Formula & Symmetry & Functional & Remark & Pugh's ratio B/G & Longitudinal sound velocity [km s⁻¹] & S-wave velocity V$_{S}$ [km s⁻¹] & v$_{m}$ [km s⁻¹] & Debye temp. [K] & κ$_{min}$ [W/(m·K)] \\
\hline
C$_{5}$H$_{12}$Br$_{3}$Cu$_{2}$N & P$\bar{1}$ & r2SCAN+rVV10 & - & 2.47 & 2.87 & 1.47 & 1.65 & 220 & 0.65 \\
magnesium manganese rhodium phosphide (MgMn$_{3}$Rh$_{3}$P$_{4}$) & P$\bar{6}$m2 & r2SCAN & metallic, and in good metals electrons carry most of the heat & 1.95 & 5.93 & 3.27 & 3.65 & 452 & 1.2 \\
La4InTe2Se & P2/m & r2SCAN+rVV10 & metallic, and in good metals electrons carry most of the heat & 2.06 & 3.84 & 2.09 & 2.33 & 216 & 0.43 \\
cesium zinc aluminum arsenide (CsZnAlAs$_{2}$) & Cmme & r2SCAN+rVV10 & - & 1.77 & 3.13 & 1.78 & 1.98 & 194 & 0.40 \\
Ba$_{2}$SiSe$_{3}$S & P2$_{1}$/m & r2SCAN+rVV10 & - & 2.09 & 3.27 & 1.77 & 1.97 & 191 & 0.40 \\
CsRe(H$_{3}$PO$_{4}$)(HPO$_{4}$)$_{2}$ & P$\bar{1}$ & r2SCAN & - & 2.07 & 3.18 & 1.72 & 1.92 & 245 & 0.68 \\
NaCa$_{2}$Al$_{4}$(CO$_{3}$)$_{4}$(OH)$_{8}$Cl & P4/nmm & r2SCAN+rVV10 & - & 2.14 & 7.06 & 3.79 & 4.23 & 582 & 1.7 \\
yttrium nickel iridium phosphide (Y$_{2}$Ni$_{3}$IrP$_{4}$) & P$\bar{4}$m2 & r2SCAN & metallic, and in good metals electrons carry most of the heat & 2.81 & 5.65 & 2.78 & 3.12 & 379 & 1.0 \\
nickel tin sulfide (Ni$_{5}$SnS$_{2}$) & I4/mmm & r2SCAN+rVV10 & metallic, and in good metals electrons carry most of the heat & 1.72 & 4.04 & 2.31 & 2.57 & 316 & 0.82 \\
nickel rhodium silicide (NiRh$_{4}$Si$_{2}$) & R$\bar{3}$m & r2SCAN & metallic, and in good metals electrons carry most of the heat & 2.37 & 6.19 & 3.21 & 3.60 & 452 & 1.2 \\
Ba-Ir-Ga compound BaIrGa$_{2}$ & P6$_{3}$/mmc & r2SCAN & metallic, and in good metals electrons carry most of the heat & 2.42 & 3.75 & 1.94 & 2.17 & 225 & 0.52 \\
strontium palladium gallium silicide (Sr$_{2}$Pd$_{3}$GaSi$_{4}$) & P$\bar{4}$m2 & r2SCAN & metallic, and in good metals electrons carry most of the heat & 2.29 & 5.07 & 2.66 & 2.98 & 334 & 0.82 \\